Calculated properties

formula & functional & remark & forward barrier E$_a$,fwd, referenced to the adsorbed reactant [eV] \\
\hline
the reaction Hf(NH2)Cl* → Hf(NH2)* + Cl* on Hf/N-terminated HfN(100) & r2SCAN+rVV10//rev-vdW-DF2 & the same calculation in rev-vdW-DF2 missed its lab check; the program warned about an electronic state & 1.19 \\